PBEsol ΔSCF on r2SCAN geometries predicts that B(N) in BN [#216] (charge +4, atom: B with 3 N at 1.57 to 1.58 Å and 4 B at 1.87 to 2.06 Å, part of the defect) (remark: such values missed their lab check, which had only other elements; less sure, as charge may have moved towards the hole) has a B 1s XPS chemical shift relative to the defect-free host of 4.05 eV.

RPBE ΔSCF on r2SCAN+rVV10 geometries gives a B atom (in BH2; bonded to 2 H, and to 3 Cu of the surface) of the adsorbed product of the step BH3 → BH2* + H* on clean Cu(111) surface (surface coverage 1.14 nm⁻²) (remark: not checked against measurements; the product may have lower forms) a B 1s BE shift from B with 3 bonded H neighbors in BH3 vapor (WF of the adsorbate-free surface added) of -5.28 eV.

HSE06 ΔSCF on r2SCAN geometries predicts that B on Ga's site next to Mg on Ga's site in zinc-blende GaAs [F-43m] (charge -1, atom: B with 4 As at 2.13 to 2.18 Å, part of the defect) (remark: such values missed their lab check, which had only other elements; one k-point can split like atoms by about 0.3 eV) has a B 1s BE shift referenced to the boron-on-gallium defect with charge 0 of -0.30 eV.

CCSD(T) with a fixed core hole on r2SCAN+rVV10 geometries predicts that a B atom (bonded to 4 H and B; one of 2 alike) of gaseous diborane (B2H6) (isolated molecule) has a B 1s chemical shift referenced to the boron atom bonded to 3 Cl in the free BCl3 molecule of -3.26 eV.